First-principles data

At the PBEsol level, orthorhombic KYLuF₇ [Amm2, no. 38] (remark: doubtful: the cell and its end members may not have kept one structure) shows a ΔH_mix relative to KY₂F₇ (Cmmm) and KLu₂F₇ (Cmmm) of 0.826 meV atom⁻¹.